Crystal	Space group	Case	Method	Remark	E_vac − E_VBM [eV]	experiment
triclinic Cs2SnO2(001)	P-1	-	r2SCAN+rVV10	-	3.19	-
monoclinic Cu2GeI4(001)	C2/m	-	optB86b-vdW	-	5.30	-
monoclinic bismuth bromide(001)	C2/m	-	optB86b-vdW	-	7.20	-
cubic inverse perovskite Ca3SiO(110)	-	-	r²SCAN	-	1.78	-
tetragonal ErScOS2(001)	P4/nmm	-	r²SCAN	4f levels left out	5.42	-
hexagonal SrCuSb(10-10)	P63/mmc	-	r²SCAN	-	3.53	-
trigonal Lu2HfO4I2(0001)	P-3m1	-	r2SCAN+D4	-	5.59	-
tetragonal InPS4(100)	I-4	-	r2SCAN+rVV10	-	6.60	-
monoclinic TlPb2O2Cl3(001)	C2/m	-	optB86b-vdW	-	7.26	-
trigonal Th2N2Se(01-11)	P-3m1	-	r2SCAN+rVV10	-	4.71	-
HfTeSe	Pnma	(001) surface	r²SCAN	-	5.09	-
delafossite AuAlO2(01-12)	R-3m	-	r²SCAN	-	4.71	-
ZnGa2S4	P21/m	(001) surface	r2SCAN+rVV10	-	6.87	-
orthorhombic K2BaTe2(110)	Pnma	-	r2SCAN+rVV10	-	2.64	-
rhombohedral Ba2CuO2Cl(10-14)	R-3m	-	r2SCAN+rVV10	-	3.46	-
rhombohedral Bi2GeTe4(0001)	R-3m	-	r²SCAN	-	5.39	-
orthorhombic titanyl chloride(010)	Imm2	-	r2SCAN+rVV10	-	7.91	-
RaBe2O3	R3	(0001) surface	r2SCAN+rVV10	-	2.78	-
trigonal LiAlPH(11-20)	P3m1	-	r2SCAN+rVV10	-	5.39	-
fluorite thorium dioxide(111)	-	-	r2SCAN+rVV10	-	6.21	-
trigonal PbSn2S6(0001)	P-31m	-	r2SCAN+rVV10	-	6.99	-
cubic strontium fluoride(111)	-	-	r²SCAN	-	8.10	SrF2 (Fm-3m): ionisation energy = 10.96 eV (printed as work function, counted from valence band top)
orthorhombic HfSnS3(001)	Pnma	-	r2SCAN+rVV10	-	5.70	-
monoclinic bismuth sulfochloride(100)	P21/m	-	r2SCAN+rVV10	-	6.47	-